{"formula": "monoclinic ordered Al0.25In0.75N", "sg": "#8", "xc": "HSE06 hybrid DFT", "theoretical lowest direct bandgap [eV]": 1.554}
{"formula": "Sb2SeTe2", "case": "two-dimensional crystal", "xc": "HSE06@PBE", "remark": "doubtful", "theoretical lowest direct bandgap [eV]": 1.325}